At the r2SCAN molecular dynamics level, the recoil ejection of F from the surface of F-modified (100) Si (2×1 reconstruction, starting termination of one Cl per dimer atom, 0.8 F-for-Cl substitutions per nm²) (6.88 eV F recoil perpendicular to and away from the surface, site 0.44 Å below the outermost atom, 1 F–Si surface bond, cell area 1.18 nm², 0 K, one run) shows a force on fluorine directed back towards the surface at 6.75 fs of 4.10 eV/Å, a force on fluorine directed back towards the surface at 14.91 fs of 3.13 eV/Å, a force on fluorine directed back towards the surface at 25.34 fs of 2.22 eV/Å, a force on fluorine directed back towards the surface at 36.36 fs of 1.16 eV/Å and a force on fluorine directed back towards the surface at 52.53 fs of 0.41 eV/Å.